DFT results

## Tl3BiF6 [C2/m]
r2SCAN meta-GGA results
closest Bi–F contact distance: 2.26 Å
closest Tl–F contact distance: 2.70 Å

## CrPd15Zn4 [P4/mmm]
r2SCAN meta-GGA results
closest Pd–Zn contact distance: 2.73 Å
closest Cr–Pd contact distance: 2.74 Å
minimum Pd–Pd interatomic distance: 2.74 Å

## Sc5Pt4Al [P4/mmm]
r2SCAN meta-GGA results
closest Sc–Pt contact distance: 2.79 Å
closest Sc–Al contact distance: 2.93 Å

## Ti2CuBi3 [P-4m2]
r2SCAN meta-GGA results
closest Cu–Bi contact distance: 2.77 Å
closest Ti–Bi contact distance: 2.92 Å

## Ba7In2P2 [Cmmm]
r2SCAN meta-GGA results
minimum In–In interatomic distance: 2.87 Å
closest Ba–P contact distance: 3.17 Å

## Na3Ba2SrAs2P [Amm2]
r2SCAN+rVV10 results
closest Na–P contact distance: 2.98 Å
closest Na–As contact distance: 3.04 Å
closest Sr–P contact distance: 3.18 Å
closest Ba–P contact distance: 3.29 Å

## CeYO2Se [Cm]
r2SCAN meta-GGA results
closest Y–O contact distance: 2.22 Å
closest Ce–O contact distance: 2.34 Å
closest Y–Se contact distance: 2.99 Å

## C15H17O4P [P21]
r2SCAN+rVV10 results
closest C–H contact distance: 1.08 Å
minimum C–C interatomic distance: 1.37 Å
closest C–O contact distance: 1.39 Å
closest P–O contact distance: 1.46 Å

## AmCd3P3 [P6_3/mmc]
r2SCAN meta-GGA results
closest Cd–P contact distance: 2.47 Å
closest Am–P contact distance: 2.92 Å

## WCo10B3 [Fm-3m]
r2SCAN meta-GGA results
closest Co–B contact distance: 2.06 Å
closest W–Co contact distance: 2.37 Å

## Zr4C2O [C2/m]
r2SCAN meta-GGA results
closest Zr–C contact distance: 2.27 Å
closest Zr–O contact distance: 2.33 Å

## CrVSe3 [R-3]
r2SCAN meta-GGA results
closest Cr–Se contact distance: 2.53 Å
closest V–Se contact distance: 2.54 Å

## Rb2PbPuBr8 [P2/m]
r2SCAN+rVV10 results
closest Pu–Br contact distance: 2.74 Å
closest Pb–Br contact distance: 2.91 Å
closest Rb–Br contact distance: 3.29 Å

## Sr2Co3RuGe4 [P-4m2]
r2SCAN meta-GGA results
closest Co–Ge contact distance: 2.37 Å
closest Ru–Ge contact distance: 2.38 Å
closest Sr–Ge contact distance: 3.28 Å

## ZrMnPt2 [I4/mmm]
r2SCAN meta-GGA results
closest Mn–Pt contact distance: 2.83 Å
closest Zr–Pt contact distance: 2.83 Å

## Rb5CoO2Se [P4/mmm]
r2SCAN+rVV10 results
closest Co–O contact distance: 1.73 Å
closest Rb–O contact distance: 2.76 Å
closest Rb–Se contact distance: 3.65 Å